| Compound | System | Functional | Remark | Result |
|---|---|---|---|---|
| reaction NiCp2* → Ni(Cp)* + (Cp)* on Ni/Si-terminated NiSi(010) (axes b < a < c) | - | harmonic transition-state theory on optB88-vdW//rev-vdW-DF2 | the same calculation in rev-vdW-DF2 missed its lab check on barriers; the path may rise further; only an estimate, as no saddle converged | log10 k_f(200 °C) in s⁻¹ 2.1; log10 k_f(300 °C) in s⁻¹ 3.9; log10 k_f(400 °C) in s⁻¹ 5.1; common logarithm of the rate constant of the back reaction in s⁻¹ per site, at 300 °C and unit coverages -15.6; log10 γ at 300 °C, γ = reaction probability per gas-surface collision 0.0 |
| cleavage of Ti(CH3)Cl3* into Ti(CH2)Cl3* + H* on an Al3Ti(110) slab terminated by Al and pre-covered by 5.7 C2H5 per nm² | simulation cell of 1.4 nm² in the surface plane | harmonic transition-state theory on optB88-vdW//rev-vdW-DF2 | the same calculation in rev-vdW-DF2 missed its lab check on clean surfaces' barriers; an adsorbed state may be short-lived; the layer rearranges into a higher form than its reference, and a lower one may exist; a lower path may have been missed; may be too fast, as any rise to the separated fragments isn't counted | log10 k_f(200 °C) in s⁻¹ -9.2; log10 k_f(300 °C) in s⁻¹ -5.5; log10 k_f(400 °C) in s⁻¹ -2.9 |